harmonic transition-state theory on optB88-vdW//rev-vdW-DF2 gives *CH$_2$CHC → *CHCHC + *H over Ru(0001) (remark: the same calculation in rev-vdW-DF2 missed its lab check on barriers) a lg(k$_{fwd}$/s⁻¹) at 200 °C of 10.1, a lg(k$_{fwd}$/s⁻¹) at 300 °C of 10.7, a lg(k$_{fwd}$/s⁻¹) at 400 °C of 11.0 and a log10 of the reverse rate coefficient in s⁻¹ per surface site at 300 °C, for unit coverages of the reacting species of 8.2.